With PBEsol on rescaled r2SCAN geometries, we obtain for an isolated [010] nanowire with a diameter of 0.95 nm, made of Si2Ti in Fddd, #70 (with a the shortest axis and c the longest, 42 atoms per repeat, as Ti14Si28) (remark: not checked against measurements; partly reconstructed from the ideal cut) an excess energy with respect to bulk at 0 K of 0.772 eV per atom and an excess energy normalized by the nominal surface area at 0 K of 2.12 J/m².
With PBEsol on rescaled r2SCAN geometries, we obtain for a self-supporting film (orientation (100), thickness 0.71 nm) of CoSi2 in Fm-3m, #225 (5 atomic layers, both faces Si-terminated) (remark: not checked against measurements) an excess energy with respect to bulk at 0 K with diamond-cubic silicon as the reference for surplus atoms of 0.395 eV per atom and a 0 K surface excess energy per nominal area with a diamond-cubic silicon reservoir for off-stoichiometric atoms of 1.79 J/m².
Calculations on a self-supporting film (orientation (110), thickness 1.17 nm) of Ta in Im-3m, #229 (5 atomic layers) with RPBE on rescaled r2SCAN geometries (remark: not checked against measurements) yield an excess energy with respect to bulk at 0 K of 0.437 eV per atom and an excess energy normalized by the nominal surface area at 0 K of 2.22 J/m².
With RPBE on rescaled r2SCAN geometries, we obtain for a free-standing 4.98 nm thick (111) film of Ag in Fm-3m (21 atomic layers) (remark: not checked against measurements) an excess energy with respect to bulk at 0 K of 0.024 eV per atom and an excess energy normalized by the nominal surface area at 0 K of 0.54 J/m².
With r2SCAN on rescaled PBEsol geometries, we obtain for an isolated [110] nanowire with a diameter of 0.46 nm, made of AlCo in Pm-3m, #221 (6 atoms per repeat, as Al3Co3) (remark: not checked against measurements; partly reconstructed from the ideal cut) an excess energy with respect to bulk at 0 K of 1.633 eV per atom and an excess energy normalized by the nominal surface area at 0 K of 2.70 J/m².
Calculations on a self-supporting film (orientation (110), thickness 0.82 nm) of RuSi in Pm-3m, #221 (4 atomic layers) with r2SCAN meta-GGA (remark: not checked against measurements) yield an excess energy with respect to bulk at 0 K of 0.323 eV per atom and an excess energy normalized by the nominal surface area at 0 K of 1.72 J/m².
With r2SCAN meta-GGA, we obtain for a free-standing 1.19 nm thick (111) film of ZrN in Fm-3m (9 atomic layers, both faces Zr-terminated) (remark: not checked against measurements; magnetic here, unlike the bulk, perhaps spuriously) an E − E_bulk per atom (0 K, μ of excess atoms set to that of metallic Zr) of 0.231 eV per atom and an excess energy normalised by nominal surface area (T = 0 K, extra atoms referred to zirconium metal) of 1.83 J/m².
Calculations on a self-supporting film (orientation (11-20), thickness 0.41 nm) of Os in P63/mmc, #194 (3 atomic layers) with r2SCAN meta-GGA (remark: not checked against measurements; magnetic here, unlike the bulk, perhaps spuriously) yield an excess energy with respect to bulk at 0 K of 1.668 eV per atom and an excess energy normalized by the nominal surface area at 0 K of 3.91 J/m².
Calculations on a self-supporting film (orientation (101), thickness 1.78 nm) of MoSi2 in I4/mmm, #139 (18 atomic layers, both faces Si-terminated and cut 0.99 Å above the next Mo layer) with PBEsol on rescaled r2SCAN geometries (remark: not checked against measurements) yield an excess energy with respect to bulk at 0 K of 0.235 eV per atom and an excess energy normalized by the nominal surface area at 0 K of 2.51 J/m².
With PBEsol on rescaled r2SCAN geometries, we obtain for a self-supporting film (orientation (110), thickness 0.84 nm) of AlRu in Pm-3m, #221 (4 atomic layers) (remark: not checked against measurements) an excess energy with respect to bulk at 0 K of 0.492 eV per atom and an excess energy normalized by the nominal surface area at 0 K of 2.52 J/m².
Calculations on an isolated [110] nanowire with a diameter of 0.6 nm, made of AlTi in P4/mmm, #123 (indices of the four-atom cell, 5 atoms per repeat, as Al3Ti2) with PBEsol on rescaled r2SCAN geometries (remark: not checked against measurements) yield an E − E_bulk per atom (0 K, μ of excess atoms set to that of metallic Al) of 1.315 eV per atom and an excess energy normalised by nominal surface area (T = 0 K, extra atoms referred to aluminum metal) of 2.00 J/m².
Calculations on a free-standing 1.88 nm thick (110) film of Nb in Im-3m (8 atomic layers) with RPBE on rescaled r2SCAN geometries (remark: not checked against measurements) yield an excess energy with respect to bulk at 0 K of 0.236 eV per atom and an excess energy normalized by the nominal surface area at 0 K of 1.91 J/m².